Computed values

Calculations on rhombohedral Ga2Tl2SSe3 (#160) with r2SCAN+D3(BJ) yield an electron effective mass m* of 0.09 m_e.
With HSE12s, we obtain for hexagonal PdY3Mg3Si2 (#189) a calculated bandgap energy of 0.0 eV.
Calculations on Ba4PdPt3Te4 (C2) with SevenNet-l3i5 (machine-learned potential) yield a bulk modulus of 62 GPa.
With r2SCAN, we obtain for monoclinic Ga6Sr5Ba (#8) a calculated density of 3.928 g/cm^3, an average nearest-neighbour interatomic distance of 2.944 Å, a cell parameter a of 7.557 Å, a unit-cell edge length b of 13.07 Å, a lattice parameter c of 8.853 Å and a conventional-cell β of 106.1 deg.
With r2SCAN, we obtain for rhombohedral ZnCuNiLa (#160) a cell volume per atom of 19 Å³/atom.
With r2SCAN+rVV10, we obtain for trigonal WPbCaO6 (#149) an electron effective mass m* of 0.52 m_e.
With r2SCAN, we obtain for tetragonal In2Pd (#140) (ε_biax = -1.6% in the (100) plane) (remark: without LO-TO splitting) a highest phonon wavenumber at q = 0 (without LO–TO splitting) of 209 cm⁻¹.
With AM05, we obtain for Y2HfN3 (P-3m1) a DOS within ~0.2 eV of EF of 0.183 states/eV per atom.
Calculations on BaGa2SiSe6 (P1) with SOGGA11 (remark: doubtful: it includes the strain energy of another functional's geometry) yield an E_form of -0.7 eV atom⁻¹.
With r2SCAN, we obtain for tetragonal RhCo4 (#87) (ε_biax = -1% in the (001) plane) a DOS within ~0.2 eV of EF of 0.801 states/eV per atom, a spin polarization near the Fermi level of -65.13 %, a maximum spin magnetic moment on a single atom of 2.017 μB and an E_strained − E_unstrained of 1.777 meV per atom.
Calculations on tetragonal CsF2 (#139) (+5.4% shear deformation between [110] and [001]) with HISS yield a minimum optical phonon frequency ω_min at the Γ point (imaginary modes negative) of 113.3 cm⁻¹.
With PBEsol, we obtain for monoclinic Sn4SiGe3 (#8) (+1% axial strain along [001] at fixed cross-section) an E_strained − E_unstrained of 0.796 meV per atom and a uniaxial normal stress (compression negative) of 0.953 GPa.